InP/In0.5625Al0.4375P0.9375Sb0.0625 heterojunction, pseudomorphic on InP(001)
functional: HSE06 + spin-orbit coupling
VBO (InP − In0.5625Al0.4375P0.9375Sb0.0625): -0.031 eV
calculated Eg(InP): 1.384 eV

As in place of Si at the interface of TaSi2(10-10) on Si(001), 0.56×10¹⁴ per cm²
functional: DFT-r2SCAN
remark: an idealized interface; this method failed its lab check
Schottky barrier height change for electrons relative to the clean interface: 0.00 eV